Calculated properties

According to ωB97X-D3(BJ), gaseous Bi(SH) (name: (sulfanyl)bismuth) has a zero-point energy of 0.232 eV.

According to r2SCAN+rVV10, pyridine adsorbed on hydroxylated bixbyite In2O3(111), with 3.4 bridging OH per nm² (coverage 0.56 per nm², intact) has a net Bader charge on the adsorbate of 0.06 e and a vacuum level shift on adsorption of -0.30 eV.

According to B2GP-PLYP-D3(BJ)//ωB97X-D3(BJ), the dissociation of gaseous AlCl₃(PH₃) into AlCl₃ and PH₃ (remark: not checked against measurements) has a bond dissociation energy at 0 K of 0.85 eV.

According to LAK on r2SCAN geometries, an O atom (bonded to 2 Ga and 1 Zn at 1.80 to 1.92 Å) in amorphous-phase InGaZnO₄ (pristine, quenched model 1) (remark: such values missed their lab check; a learned potential made the glass) has a quadrupole coupling C_Q of ¹⁷O of 3.44 MHz.

At the r2SCAN+rVV10 level, a 4-atom Pt cluster on monolayer MoS2 (lowest flat-lying form) shows a shortest Pt-Pt distance within the cluster of 2.57 Å, a shortest distance to a surface S atom of 2.17 Å, a net Bader charge on the cluster of 0.01 e, a net Hirshfeld spin moment on the cluster of 1.5 μB and an adhesion energy against the free cluster frozen in this shape (positive if bound) of 4.15 eV.

At the CCSD(T)//ωB97X-D3(BJ) level, the gas-phase dissociative ionization e⁻ + SiF2(NEt2) → SiF(NEt2) + F⁺ + 2 e⁻ (remark: not checked against measurements) shows a thermochemical threshold energy at 0 K of 21.80 eV.

At the LAK + Boltzmann transport with a constant relaxation time level, D019 MgCd3 (P63/mmc) (r2SCAN structure) (remark: the same calculation in r2SCAN missed its lab check on Hall coefficients for a constant mean free path) shows an ordinary weak-field Hall coefficient at 295 K (negative if electron-like) (field along a) of 1.79 ×10⁻¹⁰ m³/C, an ordinary weak-field Hall coefficient at 295 K (negative if electron-like) (field along c) of -0.381 ×10⁻¹⁰ m³/C and an ordinary weak-field Hall coefficient at 295 K (negative if electron-like) (averaged over directions) of 1.06 ×10⁻¹⁰ m³/C.

According to optB88-vdW//rev-vdW-DF2, the elementary step cyclo[C(C(CH)(CH₃))CHCHC(CH₂)CHCH]* + O* -> cyclo[C(C(C)(CH₃))CHCHC(CH₂)CHCH]* + OH* on the Ru(101̄1) surface (remark: the same calculation in rev-vdW-DF2 missed its lab check) has an activation barrier from the separately adsorbed reactants of 1.48 eV.

According to r2SCAN+rVV10, zb-AlN:Y with Y on 4.17% of cation sites (fully relaxed, single Al₄₆Y₂N₄₈ SQS) (remark: not checked against measurements) has a lattice constant a of 4.402 Å.

According to r2SCAN molecular dynamics, one impact of a neutral 50 eV Ar atom on Si(100)-(2×1), with one Cl on each dimer atom (incident along the normal, aimed at a point 0.1 Å from the highest atom, which is Cl, on a line that passes 0.10 Å from Cl 1.9 Å above the top and 0.67 Å from Si at the top, slab at 0 K, depths below the host's highest atom, negative above it) (remark: one trajectory, not a mean) has a kinetic energy of the projectile (at 54.7 fs) of 0.57 eV, a kinetic energy of the projectile (at 92.1 fs) of 0.50 eV, a kinetic energy of the projectile (at 133.7 fs) of 0.45 eV, a kinetic energy of the projectile (at 173.9 fs) of 0.48 eV and a kinetic energy of the projectile (at 215.9 fs) of 0.49 eV.

According to DD-PBE0 on HSE06 geometries, a copper atom occupying a hafnium lattice site in monoclinic HfO₂ (P2₁/c) (charge -2, spin 1/2, about C1 symmetry, nucleus: Hf with 7 O at 1.99 to 2.27 Å, 3.73 Å from the atom with the most spin) has a net spin on the atom (in its Voronoi cell) of 0.005 electrons.

At the PBEsol level, adsorbed atomic S on the (111) surface of cubic Ni (Fm3̄m) (stepped (332) slab, no reconstruction, step type: B (close-packed, triangular microfacet), terrace width: 11.3 Å, coverage: 1 S per 7.3 Å of step, site: step, bonded neighbors: 1 edge Ni) (remark: not checked against measurements; on a coarse k-mesh; may be a saddle) shows an energy above its best site at the step of 2.20 eV.

According to r²SCAN, a free-standing 0.62 nm thick (110) film of cubic CoSi (P2₁3) (12-atomic-layer slab, Si-terminated on both sides, each cut 0.58 Å above the next Co/Si layer) (remark: magnetic here, unlike the bulk, perhaps spuriously) has a relaxed interlayer spacing (layers 1 and 2 from the top) of 0.568 Å, a relaxed interlayer spacing (layers 2 and 3 from the top) of 0.590 Å and a relaxed interlayer spacing (layers 3 and 4 from the top) of 0.209 Å.

According to HSE06, a Si dangling bond (backed by three N) with added H near the interface of SiO2 on Si3N4 (2.0 Å into the amorphous Si3N4 from interface 1) (remark: one site in one model; shallow levels aren't counted; a lower structure may be missing) has a stable charge across the gap of amorphous Si3N4 of 0.00 e.

At the r2SCAN+rVV10 level, β-Si₃N₄(0001) precovered with 6.0 F nm⁻² and 6.0 NH nm⁻², with a further 2.7 HF nm⁻² adsorbed (cell area 1.50 nm²) (remark: a rebuilt layer, which a real surface needn't reach) shows a mean Bader charge before the modification (surface Si bonded to 1 F of the added atoms) of 3.22 e, a mean Bader charge after the modification (surface Si bonded to 1 F of the added atoms) of 3.26 e, a mean length of the intact back bonds to N before the modification (surface Si bonded to 1 F of the added atoms) of 1.737 Å and a mean length of the intact back bonds to N after the modification (surface Si bonded to 1 F of the added atoms) of 1.719 Å.

At the r2SCAN+rVV10 level, GaN(101̄0) (initially clean) + 9.1 HCl(ads) per nm² (cell area 0.99 nm²) (remark: a rebuilt layer, which a real surface needn't reach) shows a number of broken back bonds in the cell of 3.